First-principles data

| Formula | System | Method | Remark | Result |
|---|---|---|---|---|
| gas-phase reaction Hf(NCO)(OMe)3 → Hf(OMe)3 + NCO | - | a collision-limit estimate on ωB97M(2)//PBE0-D3(BJ) | not checked against measurements | log10 of an upper bound on the high-pressure rate constant in s⁻¹ (200 °C) -37.8; log10 of an upper bound on the high-pressure rate constant in s⁻¹ (300 °C) -27.6; log10 of an upper bound on the high-pressure rate constant in s⁻¹ (400 °C) -20.4 |
| an isolated pair of neutral Xe and Cs atoms | lowest electronic state found, relative to the separate atoms | scalar-relativistic LDA | not checked against measurements | interaction energy (2.4 Å apart) 4.529 eV; interaction energy (2.6 Å apart) 2.363 eV; interaction energy (2.8 Å apart) 1.184 eV; interaction energy (3 Å apart) 0.557 eV; interaction energy (3.25 Å apart) 0.183 eV; interaction energy (3.5 Å apart) 0.030 eV |